DFT results

We ran DD-PBE0 on HSE06 geometries on N on O's site next to a vacancy of Al in theta-Al2O3 [C2/m] (charge 0, spin 1, on the Al site with 4 O at a mean 1.77 Å and the O site with 3 Al at a mean 1.83 Å, about Cs symmetry, nucleus: O with 3 Al at 1.76 to 1.89 Å, 2.35 Å from the atom with the most spin, mean of 2 alike) and found that its ¹⁷O A_iso is -12.6 MHz, its anisotropic ¹⁷O hyperfine coupling constant b (A∥ = a + 2b) is -4.22 MHz, its ¹⁷O NQCC is 3.16 MHz and its net spin within the atom's Voronoi cell is 0.049 electrons. When Ta substituting for Hf paired with Ga substituting for Hf (Ta_Hf–Ga_Hf) in ordered Hf0.5Zr0.5O2 [No. 7] (polar orthorhombic phase, Hf and Zr in alternate (001) planes, charge +1, spin 1/2, about C1 symmetry, nucleus: O with 2 Zr at 2.04 to 2.15 Å and 1 Hf at 2.14 Å, 2.83 Å from the atom with the most spin) is calculated with DD-PBE0 on HSE06 geometries (remark: a lower, rearranged state exists), the ¹⁷O A_iso is -3.15 MHz, the anisotropic ¹⁷O hyperfine coupling constant b (A∥ = a + 2b) is -2.92 MHz, the ¹⁷O NQCC is 2.09 MHz and the net spin within the atom's Voronoi cell is 0.014 electrons. When the H interstitial paired with W substituting for Hf (H_i–W_Hf) in monoclinic HfO2 (charge 0, spin 1/2, about C1 symmetry, nucleus: O with 2 Hf at 2.04 to 2.14 Å, 1 W at 2.06 Å and 1 H at 2.07 Å, 2.06 Å from the atom with the most spin) is calculated with DD-PBE0 on HSE06 geometries, the ¹⁷O A_iso is 2.35 MHz, the anisotropic ¹⁷O hyperfine coupling constant b (A∥ = a + 2b) is -5.59 MHz, the ¹⁷O NQCC is -3.58 MHz and the net spin within the atom's Voronoi cell is 0.037 electrons. We ran r2SCAN on HSE06 geometries on Y on Zr's site in monoclinic ZrO2 [P21/c] (charge +1, spin 1, about C1 symmetry, nucleus: O with 2 Zr at 2.01 to 2.14 Å and 1 Y at 2.17 Å, 2.83 Å from the atom with the most spin) (remark: a lower, rearranged state exists; in a test radical the isotropic part was over 25% off the all-electron value) and found that its ¹⁷O A_iso is -5.14 MHz and its anisotropic ¹⁷O hyperfine coupling constant b (A∥ = a + 2b) is -4.10 MHz. When W on In's site next to a vacancy of Zn in InGaZnO4 [P2/m] (Ga and Zn ordered in rows, charge 0, spin 1/2, on the In site with 6 O at a mean 2.19 Å, about C1 symmetry, nucleus: O with 1 Ga at 1.92 Å, 2 In at 2.16 to 2.19 Å and 1 W at 2.60 Å, 2.6 Å from the atom with the most spin) is calculated with r2SCAN on HSE06 geometries (remark: sensitive to the k-mesh; rough, as it's sensitive to the k-mesh; in a test radical the isotropic part was over 25% off the all-electron value), the ¹⁷O A_iso is -18.0 MHz and the anisotropic ¹⁷O hyperfine coupling constant b (A∥ = a + 2b) is -1.36 MHz. When an O-site vacancy paired with B substituting for Si (V_O–B_Si) in hafnon (HfSiO4) (charge +2, spin 1/2, about Cs symmetry, nucleus: O with 1 B at 1.34 Å and 2 Hf at 2.19 to 2.31 Å, 2.39 Å from the atom with the most spin, mean of 2 alike) is calculated with PBEsol on HSE06 geometries, the ¹⁷O A_iso is -3.54 MHz, the anisotropic ¹⁷O hyperfine coupling constant b (A∥ = a + 2b) is -14.5 MHz, the ¹⁷O NQCC is -2.30 MHz and the net spin within the atom's Voronoi cell is 0.089 electrons. When Cr substituting for La (Cr_La) in hexagonal La2O3 [No. 164] (charge -1, spin 2, about C1 symmetry, nucleus: O with 1 Cr at 2.11 Å and 5 La at 2.67 to 2.97 Å, 2.11 Å from the atom with the most spin) is calculated with HSE06, the ¹⁷O A_iso is 0.95 MHz, the anisotropic ¹⁷O hyperfine coupling constant b (A∥ = a + 2b) is 1.35 MHz, the ¹⁷O NQCC is -1.93 MHz, the asymmetry parameter η is 0.07, the net spin within the atom's Voronoi cell is 0.030 electrons and the integrated s spin density inside the atomic PAW sphere is -0.001 electrons. We ran PBEsol on HSE06 geometries on Fe on Ga's site next to Hf on Ga's site in β-Ga2O3 [C2/m] (charge +1, spin 5/2, on the Ga site with 6 O at a mean 2.00 Å and the Ga site with 6 O at a mean 2.00 Å, about C1 symmetry, nucleus: O with 2 Ga at 1.84 Å and 1 Fe at 1.96 Å, 1.96 Å from the atom with the most spin) and found that its ¹⁷O A_iso is -16.5 MHz, its anisotropic ¹⁷O hyperfine coupling constant b (A∥ = a + 2b) is -1.32 MHz, its ¹⁷O NQCC is 5.48 MHz and its net spin within the atom's Voronoi cell is 0.151 electrons. When the H interstitial paired with the H interstitial (H_i–H_i) in zircon-type ZrSiO4 (charge +1, spin 1/2, about C1 symmetry, nucleus: O with 1 Si at 1.62 Å and 2 Zr at 2.22 to 2.25 Å, 2.25 Å from the atom with the most spin) is calculated with HSE06 (remark: this charge is never the stable one), the ¹⁷O A_iso is 5.22 MHz, the anisotropic ¹⁷O hyperfine coupling constant b (A∥ = a + 2b) is -1.75 MHz, the ¹⁷O NQCC is 2.98 MHz, the asymmetry parameter η is 0.88, the net spin within the atom's Voronoi cell is 0.033 electrons and the integrated s spin density inside the atomic PAW sphere is -0.001 electrons. We ran DD-PBE0 on HSE06 geometries on Ir substituting for In (Ir_In) in bixbyite In2O3 (charge +2, spin 1, on the In site with 6 O at a mean 2.18 Å, about Ci symmetry, nucleus: O with 4 In at 2.10 to 2.28 Å, 4.01 Å from the atom with the most spin, mean of 2 alike) and found that its ¹⁷O A_iso is -3.62 MHz, its anisotropic ¹⁷O hyperfine coupling constant b (A∥ = a + 2b) is -1.26 MHz, its ¹⁷O NQCC is -1.55 MHz and its net spin within the atom's Voronoi cell is 0.026 electrons. We ran r2SCAN on HSE06 geometries on Mo substituting for Ti (Mo_Ti) in antiferrodistortive SrTiO3 (charge 0, spin 1, about C4h symmetry, nucleus: O with 1 Mo at 1.96 Å, 1 Ti at 1.97 Å and 2 Sr at 2.70 to 2.71 Å, 1.96 Å from the atom with the most spin, mean of 4 alike) (remark: some of the distortion may be the host's own; in a test radical the isotropic part was over 25% off the all-electron value) and found that its ¹⁷O A_iso is -0.20 MHz and its anisotropic ¹⁷O hyperfine coupling constant b (A∥ = a + 2b) is -2.60 MHz. When the Li interstitial paired with Sn substituting for Si (Li_i–Sn_Si) in α-quartz SiO2 [No. 154] (charge 0, spin 1/2, about C1 symmetry, nucleus: O with 1 Si at 1.59 Å and 1 Sn at 1.97 Å, 1.97 Å from the atom with the most spin) is calculated with PBEsol on HSE06 geometries, the ¹⁷O A_iso is -107 MHz, the anisotropic ¹⁷O hyperfine coupling constant b (A∥ = a + 2b) is -22.2 MHz, the ¹⁷O NQCC is -4.30 MHz and the net spin within the atom's Voronoi cell is 0.143 electrons. We ran r2SCAN on HSE06 geometries on Ir substituting for Zn (Ir_Zn) in wurtzite ZnO (charge +1, spin 1, about Cs symmetry, nucleus: O with 4 Zn at 1.95 to 1.97 Å, 4.97 Å from the atom with the most spin, mean of 2 alike) (remark: in a test radical the isotropic part was over 25% off the all-electron value) and found that its ¹⁷O A_iso is -3.04 MHz and its anisotropic ¹⁷O hyperfine coupling constant b (A∥ = a + 2b) is -0.58 MHz. We ran r2SCAN on HSE06 geometries on vanadium substituting for Mg in MgO (magnesium oxide) [No. 225] (charge 0, spin 3/2, about Oh symmetry, nucleus: O with 5 Mg at 2.08 to 2.11 Å and 1 V at 2.14 Å, 2.14 Å from the atom with the most spin, mean of 6 alike) (remark: in a test radical the isotropic part was over 25% off the all-electron value) and found that its ¹⁷O A_iso is -0.97 MHz and its anisotropic ¹⁷O hyperfine coupling constant b (A∥ = a + 2b) is 0.91 MHz. When F substituting for O paired with Al substituting for Ge (F_O–Al_Ge) in α-quartz GeO2 (charge -1, spin 1/2, about C1 symmetry, nucleus: O with 2 Ge at 1.72 to 1.79 Å, 1.79 Å from the atom with the most spin) is calculated with r2SCAN on HSE06 geometries (remark: this charge is never the stable one; in a test radical the isotropic part was over 25% off the all-electron value), the ¹⁷O A_iso is -96.5 MHz and the anisotropic ¹⁷O hyperfine coupling constant b (A∥ = a + 2b) is -9.92 MHz. When the H interstitial paired with Al substituting for Y (H_i–Al_Y) in cubic Y2O3 (charge 0, spin 1/2, on the Y site with 6 O at a mean 2.28 Å, about C1 symmetry, nucleus: O with 1 H at 1.90 Å and 3 Y at 2.19 to 2.21 Å, 1.9 Å from the atom with the most spin) is calculated with DD-PBE0 on HSE06 geometries (remark: this charge is never the stable one), the ¹⁷O A_iso is -69.8 MHz, the anisotropic ¹⁷O hyperfine coupling constant b (A∥ = a + 2b) is -42.8 MHz, the ¹⁷O NQCC is -4.14 MHz and the net spin within the atom's Voronoi cell is 0.262 electrons. When P on Si's site next to P on Si's site in Si2N2O [Cmc21] (charge +1, spin 1/2, about C1 symmetry, nucleus: O with 1 P at 1.50 Å, 2.22 Å from the atom with the most spin) is calculated with r2SCAN on HSE06 geometries (remark: this charge is never the stable one; in a test radical the isotropic part was over 25% off the all-electron value), the ¹⁷O A_iso is -242 MHz and the anisotropic ¹⁷O hyperfine coupling constant b (A∥ = a + 2b) is -24.7 MHz.